DFT results

crystal & symmetry & functional & Reuss bulk modulus at 300 K by r2SCAN [GPa] \\
\hline
PrGeBi & No. 63 & r2SCAN+rVV10, Reuss's bound at 300 K & 62.7 \\